At the r2SCAN+U and HSE06 level, CaFeTaO5 (space group No. 15) shows a highest polar longitudinal optical phonon frequency of 825 1/cm. According to r2SCAN, YPd2Al (space group No. 194) has a median phonon energy weighted by contribution to the resistivity at 77 K of 13 meV.